Crystal & Case & Functional & Remark & Result \\
\hline
SiO$_2$ film on (11$\bar{2}$0)-oriented 4H-SiC & C atom (bonded to 3 C at 1.56 to 1.57 Å; 0.5 Å from the defect's centre; 6.5 Å into the 4H-SiC from the interface) at a Si vacancy (charge +1; spin moment 1 μB; 6.8 Å into the 4H-SiC from the interface) in a stack & r2SCAN ΔSCF on HSE06 geometries & atoms' shifts narrowly missed their lab check; one small model of the interface; the mean of any spin-split line; atoms move off their sites & C 1s XPS chemical shift from the mean binding energy in the defect-free 4H-SiC interior 2.53 eV \\
Ru(0001)-(1×1)-H with H in all fcc hollows & C atom (in a molecule with no bond to the surface; bonded to N and 2 C; C-N 1.38 Å, C-C 1.40 to 1.41 Å) of intact adsorbed benzotriazole, adsorbate coverage of 0.99 per nm² & PBEsol ΔSCF on r2SCAN+rVV10 geometries & not checked against measurements; a charge-transfer final state, so the main line may lie higher & core-level C 1s binding-energy shift (relative to C bonded to N and 2 C in gaseous benzotriazole, 1.38, 1.40 and 1.41 Å from its heavy neighbours, after adding the adsorbate-free surface's work function) -1.17 eV \\